ScTc$_2$ in Fd$\bar{3}$m | r2SCAN meta-GGA | bulk elastic modulus: 200 GPa
MgGeP2 in I-42d | r²SCAN with spin-orbit coupling | spin splitting at the top of the valence band with the r2SCAN meta-GGA: 0.000 meV | coefficient of the k-linear term in the valence-band-edge spin splitting calculated with r2SCAN: 0.02 eV Å | Rashba-like share of the spin pattern at the top of the valence band (r2SCAN meta-GGA): 0.00 % | CBM spin splitting (r2SCAN): 0.000 meV | coefficient of the k-linear term in the conduction-band-edge spin splitting calculated with r2SCAN: 0.05 eV Å
Ni23OsO24 in P-3m1 | r²SCAN+U | crystal density: 7.21 g/cm^3 | formation energy with respect to competing phases: 85 meV atom⁻¹
Ir$_2$Zn$_2$B in Immm | BEEF-vdW | formation energy: -0.27 eV atom⁻¹
FrNb$_3$O$_6$ in R$\bar{3}$ | r²SCAN+rVV10 | net magnetization: 0.00 T
CuSi2O5 in P-1 | r²SCAN+U+rVV10 | mean atomic volume: 14.1 Å³ per atom
Be$_2$Ge$_2$SbAs$_3$ in C2, (011) facet | r2SCAN meta-GGA (remark: may be polar) | surface energy: 0.94 J/m2
Zr$_4$NbGe$_3$ in I4/mcm, (112) facet | r2SCAN meta-GGA | workfunction: 3.56 eV